With SevenNet-0 (machine-learned potential), we obtain for ordered NaTa0.5Nb2.5O8 (P1) a bulk modulus B_0 of 88 GPa.
Calculations on Ca2PI (R3m) with PBEsol yield a bulk modulus B_0 of 35 GPa.
With PBEsol, we obtain for BiInSe3 (P2_1/m) a bulk modulus B_0 of 34 GPa.
With PET-MAD-S 1.6 (machine-learned potential), we obtain for ScGaAlN3 (P6_3mc) a bulk modulus B_0 of 174 GPa.
Calculations on Cr2PtAu5 (I4/mmm) with PET-OMat-S (machine-learned potential) yield a bulk modulus B_0 of 117 GPa.
Calculations on ZrW2MoSi8 (Pmmm) with PET-OMat-S (machine-learned potential) yield a bulk modulus B_0 of 180 GPa.
With PBEsol, we obtain for BaCd2AgZn (I4mm) a bulk modulus B_0 of 48 GPa.
With PBEsol, we obtain for ordered ZnS0.4Te0.6 (Imm2) a bulk modulus B_0 of 58 GPa.
Calculations on SrMgCu2Hg2 (P-3m1) with LDA yield a bulk modulus B_0 of 77 GPa.
With MACE-MPA-0 (machine-learned potential), we obtain for K3Tl2InO6 (C2/m) a bulk modulus B_0 of 72 GPa.
Calculations on LaAgMgCd4 (P4/mmm) with HSE12s yield a bulk modulus B_0 of 46 GPa.
With EAM (force field), we obtain for MgTiPt6 (P4/mmm) a bulk modulus B_0 of 204 GPa.
Calculations on chalcopyrite BeGeN2 with PBEsol yield a bulk modulus B_0 of 203 GPa.
With MACE-MPA-0 (machine-learned potential), we obtain for WNiSi2 (Cm) a bulk modulus B_0 of 188 GPa.
Calculations on YCu3Ga2 (Cmmm) with PET-MAD-S 1.6 (machine-learned potential) yield a bulk modulus B_0 of 105 GPa.
Calculations on ordered MgZn0.25Cd0.75Al (P-43m) with PET-OMAD-S (machine-learned potential) yield a bulk modulus B_0 of 52 GPa.
Calculations on YAgCu (I4mm) with PET-OMAD-S (machine-learned potential) yield a bulk modulus B_0 of 86 GPa.
Calculations on GaBP2 (R3m) with PET-MAD-S 1.6+D3(BJ) (machine-learned potential) yield a bulk modulus B_0 of 115 GPa.
Calculations on LaCuAuAg (R3m) with SevenNet-l3i5 (machine-learned potential) yield a bulk modulus B_0 of 75 GPa.
With PBEsol, we obtain for Cs2K2AuCl3 (P4/mmm) a bulk modulus B_0 of 15 GPa.
With PET-OMat-S (machine-learned potential), we obtain for Fe2Zn2OS3 (C222) a bulk modulus B_0 of 83 GPa.
With PBEsol, we obtain for ScTiP2 (I41/amd) a bulk modulus B_0 of 124 GPa.
With PBEsol, we obtain for ordered Hf0.5Zr0.5PtGa2 (Amm2) a bulk modulus B_0 of 160 GPa.
With PBEsol, we obtain for ScNi (Pm-3m) a bulk modulus B_0 of 119 GPa.
Calculations on NiAgIn (Imma) with PBEsol yield a bulk modulus B_0 of 103 GPa.
Calculations on SrHfIrAl (F-43m) with BEEF-vdW yield a bulk modulus B_0 of 107 GPa.
With PBEsol+D3(BJ), we obtain for CsMg4As3 (P4/mmm) a bulk modulus B_0 of 33 GPa.
With PET-OMat-S (machine-learned potential), we obtain for TiPdAuIn (F-43m) a bulk modulus B_0 of 129 GPa.
With PET-MAD-S 1.6 (machine-learned potential), we obtain for TiNb2Al9 (Fmmm) a bulk modulus B_0 of 115 GPa.
Calculations on Na2RbPS4 (I-42m) with PET-OMat-S (machine-learned potential) yield a bulk modulus B_0 of 22 GPa.
Calculations on TaV3N4 (Cmm2) with PBEsol yield a bulk modulus B_0 of 355 GPa.
With PBEsol, we obtain for BaScSiF (P4/nmm) a bulk modulus B_0 of 44 GPa.